Q: What does LDA give for Mg₄ScAg [#123]?
A: The near-Fermi-level density of states (DOS, window half-width ≈ 0.2 eV) is 0.722 states/eV per atom.

Q: What does LDA give for MgZr₃N [#47] (at a pressure of 8 GPa)?
A: The near-Fermi-level density of states (DOS, window half-width ≈ 0.2 eV) is 0.609 states/eV per atom.